First-principles data

| compound | space group | case | method | remark | result |
|---|---|---|---|---|---|
| diamond cubic Si | Fd-3m | interstitial Mg, in its lowest form at each charge | r²SCAN | - | relaxation volume (charge 0) 10.1 Å³ |
| oxygen-vacancy–sulfur complex near the interface of an amorphous HfO₂ film on amorphous InGaZnO₄ | - | within non-crystalline InGaZnO₄, 0.8 Å from interface no. 1 | HSE | one site in one model; the glass itself may hold the carrier; includes a wider rearrangement of the stack; this method missed its lab check | transition level above valence band of amorphous InGaZnO4 (+2/0) 2.60 eV |
| clean (0001) surface of ruthenium | - | reaction Ru(tmm)(CO)3 → Ru(tmm)(CO)2* + CO* (Ru(tmm)(CO)3 = tricarbonyl(trimethylenemethane)ruthenium) at a full inhibitor layer of isopropanol (bound by iPrOH → C3H7O* + ½ H2; 3.8 per nm²), less one molecule per cell,, 1.57 nm² of surface per supercell | r2SCAN+rVV10 | not checked against measurements; an unconfirmed saddle; the inhibitors move aside, over an unknown barrier | transition-state energy (relative to the separated reactants) -2.91 eV; activation barrier (from the adsorbed state) 0.26 eV; shift of the transition-state energy by the inhibitor (inhibited less uninhibited surface, each at its best site) 1.03 eV |
| Al-Sc compound Al₃Sc | No. 221 | V_Al–S complex | r²SCAN | not checked against measurements | log10 of the vacancies per host atom needed to trap half of the S (100 °C) -40.3; log10 of the vacancies per host atom needed to trap half of the S (400 °C) -22.5; log10 of the vacancies per host atom needed to trap half of the S (800 °C) -14.2 |
| the gas-phase dissociative ionization e⁻ + SiEtF → SiF + C2H5⁺ + 2 e⁻ | - | - | ωB97M-V//ωB97X-D3(BJ) | not checked against measurements | thermochemical threshold energy at 0 K 11.07 eV |
| hydroxylated α-Al2O3(0001), with 15.3 bridging OH per nm² | - | I atom (bonded to Zr; accepting 2 H bonds from O; one of 4 alike) of intact adsorbed ZrI4, coverage 0.73 per nm² | r2SCAN ΔSCF on r2SCAN+rVV10 geometries | not checked against measurements | core-level I 3d5/2 binding-energy shift (relative to I bonded to Zr in gaseous ZrI4) -3.36 eV; initial-state part of the I 3d5/2 shift (relative to I bonded to Zr in gaseous ZrI4) -2.54 eV; final-state (screening) part of the I 3d5/2 shift (relative to I bonded to Zr in gaseous ZrI4) -0.82 eV |
| Al adatom on Al/Ti-terminated D022 Al3Ti(112) | - | non-reconstructed surface | RPBE | not checked against measurements; uses lower magnetic states in which it wasn't relaxed; this ideal face wouldn't be stable in equilibrium | effective formation energy (against the bulk, stoichiometric crystal at 300 °C) 0.48 eV |
| CH₃CHO* on Co/Si-terminated CoSi₂(110) | - | - | rev-vdW-DF2 | this method missed its lab check on binding energies | harmonic free energy of adsorption at 10 Pa (200 °C) -0.35 eV; harmonic free energy of adsorption at 10 Pa (300 °C) -0.07 eV; harmonic free energy of adsorption at 10 Pa (400 °C) 0.20 eV |